GaTi6Si (space group Pm-3) / hybrid DFT (HSE06) / formation energy per atom: -0.35 eV per atom
AlAuZr (space group P6_3mc) / DFT (r2SCAN) / formation energy per atom: -0.71 eV per atom
YCuIn (space group P63/mmc) / DFT (r2SCAN) / formation energy per atom: -0.46 eV per atom
Pt2SO (space group Fmmm) / rSCAN (remark: doubtful: it includes the strain energy of another functional's geometry) / formation energy per atom: -0.43 eV per atom
SnGaO2 (space group R-3m) / rSCAN (remark: doubtful: it includes the strain energy of another functional's geometry) / formation energy per atom: -1.55 eV per atom
MgLi2GeSe3S (space group P1) / r2SCAN+SOC / formation energy per atom: -1.09 eV per atom
CdMgCa10 (space group I4/mmm) / hybrid DFT (HSE06) / formation energy per atom: -0.06 eV per atom
In5N2PAs2 (space group R3m) / DFT (LDA) (remark: doubtful: it includes the strain energy of another functional's geometry) / formation energy per atom: 0.01 eV per atom